1. Zr2Nb3C2N3 (R3m), ε_biax = +1% in the (11-20) plane: r2SCAN average volume per atom 11.7 A^3/atom